| compound | space group | case | theory | result |
|---|---|---|---|---|
| molybdenum (Mo) | Im-3m | ordered alloy formed by replacing 1 out of every 16 Mo atoms with Zr, neutral Mo15Zr supercell, space group Pm-3m | r²SCAN | mean lattice constant a (of the host's cell) 3.172 Å |
| Ru | P63/mmc | ordered alloy with Zr on 1 of 16 Ru sites, neutral Ru15Zr cell of symmetry P-6m2 | GGA-PBEsol | mean lattice constant a (of the host's cell) 2.712 Å; mean lattice constant c (of the host's cell) 4.308 Å |